Calculated properties

Q: What does DFT (r2SCAN) give for Cr replacing Au at the coherent twin interface with (111) twin plane in Au (gold) in Fm-3m?
A: The magnetic moment of the chromium atom on the lattice site closest to the fault is 3.85 μ_B and the magnetic moment of Cr far from the fault is 3.83 μ_B.

Task: estimate the r²SCAN (VASP) result for chromium interstitial at an intrinsic-type stacking fault with (111) fault plane in Ge (germanium) in Fd-3m (charge state +1).
Answer: m(Cr) at the energetically preferred site within the fault 3.98 μ_B and magnetic moment of Cr far from the fault 3.86 μ_B

Q: What does DFT (r2SCAN) give for Cr replacing Ag at the coherent twin interface with (111) twin plane in Ag (silver) in Fm-3m?
A: The magnetic moment of the chromium atom on the lattice site closest to the fault is 4.04 μ_B and the magnetic moment of Cr far from the fault is 4.04 μ_B.

Q: What does DFT (r2SCAN) give for Cr solute atom at an Ru lattice site near the I2 SF on (0001) of Ru (ruthenium) in P63/mmc?
A: The magnetic moment of the chromium atom on the lattice site closest to the fault is 2.36 μ_B and the magnetic moment of Cr far from the fault is 1.86 μ_B.

Task: estimate the DFT (r2SCAN) result for Cr solute atom at an Zr lattice site near the I2 SF on (0001) of Zr (zirconium) in P63/mmc.
Answer: magnetic moment of the chromium atom on the lattice site closest to the fault 3.67 μ_B and magnetic moment of Cr far from the fault 3.66 μ_B

Q: What does DFT (r2SCAN) give for Cr replacing W at the peak of the γ-surface path for a 1/2[1-11] displacement on (110) in W (tungsten) in Im-3m?
A: The magnetic moment of the chromium atom on the lattice site closest to the fault is 1.56 μ_B.